First-principles data

formula  space group  system  method  remark  substitution energy [eV]
Be4FeSi  F-43m  Mn substituting for Fe, 1 in 8  HSE  -  1.32
monoclinic Sn7Ge4Si3  Cm  Al substitutional on Ge (AlGe) (next to 3 Ge and 1 Sn), substituted fraction x = 1/12  vdW-DF3-opt2  doubtful: it includes the strain energy of another functional's geometry  -0.12